Computed values

| Crystal | Symmetry | Case | Theory | Result |
|---|---|---|---|---|
| KCo2P2 | I4/mmm | wavelength: 633, thickness: 10 | r²SCAN, for the best-conducting or the mean polarisation | first plasmon energy Ep (best-conducting or mean polarisation) 14.94 eV |
| potassium hexafluorovanadate(V) | R-3, rhombohedral | - | HSE06 | calculated Eg^dir 5.07 eV |
| ZrBe2 | P6/mmm | - | r²SCAN+rVV10, from the optical spectrum | intraband plasma frequency 4.95 eV |
| Sr2Mg7P | P-3, trigonal | - | r²SCAN | average volume per atom 27.9 Å3/atom |
| Dy2CCl2 | P-3m1, trigonal | temperature: 300 | r²SCAN+rVV10 | lattice thermal conductivity along the most conductive direction at 300 K (dispersion-corrected r2SCAN) 11.3 W m-1 K-1; isotopically pure average lattice thermal conductivity at 300 K (r2SCAN, BTE) 8.21 W m-1 K-1; four-phonon contribution to the total scattering rate of heat-carrying phonons at 300 K (BTE, r2SCAN) 5 %; phonon mean-free-path at a normalised accumulated thermal conductivity of 0.5 at 300 K (Peierls–Boltzmann equation, r²SCAN) 49.8 nm |
| Ge4As2Te7 | R-3m, rhombohedral | - | r²SCAN+rVV10 | m*_DOS,e 1.10 m_0; minimum directional electron effective mass 0.11 m_0; effective electron mass mn* in the direction of largest mass 0.66 m_0; interband spacing to the next-higher band at the electron band edge 0.45 eV; hole density-of-states effective mass 0.19 m_0; effective hole mass mh* along the direction of smallest mass 0.09 m_0 |
| orthorhombic TiNiSi | - | - | r²SCAN | hyperbolic window width ΔE 0.00 eV; CIELAB chroma 2; CIE L* 78; a* (+ red, − green) -1; b* 2; α_sol (flat surface) 44 % |
| Br5Cl | C2 | - | r²SCAN+D4 | average volume per atom 32.2 Å3/atom |
| Cs4Te2Cl3 | I4/mmm, tetragonal | - | r²SCAN+rVV10 | net magnetization 0.00 μB per atom |
| CaCo2Si2 | I4/mmm, tetragonal | - | r²SCAN | phonon-limited resistivity at 300 K along the most conductive direction (r2SCAN) 8.44 micro-ohm cm; maximum-to-minimum directional resistivity ratio from the r²SCAN functional 1.68; resistivity due to phonon scattering at 77 K, calculated with Ziman's formula 1.06 micro-ohm cm; temperature coefficient of the phonon-limited resistivity at 300 K in r2SCAN 0.406 % per K; Drude relaxation time at 300 K (r2SCAN) 24.9 fs; Drude plasma frequency calculated with r2SCAN 4.12 eV |
| Pd4ZnAl3 | R-3m | - | GGA-PBEsol | average volume per atom 14.0 Å3/atom |
| Sr3As10P4 | P21/c | - | r²SCAN+rVV10 | frequency of the softest optical mode at the Brillouin-zone center 36 cm-1; frequency of the highest optical mode at the Γ point (LO–TO splitting included) 418 cm-1 |
| CsZnAlS3 | Amm2, orthorhombic | - | GGA-PBEsol | average volume per atom 24.1 Å3/atom |
| Cs4Cu2PdS6 | C2/m | - | r²SCAN | average volume per atom 32.2 Å3/atom |
| YCd2In | Fm-3m, cubic | - | r²SCAN | signed spin polarisation of the current (majority +, minority −) 0.0 % |
| γ-stannous fluoride | - | - | HSE06 | calculated Eg^dir 4.87 eV |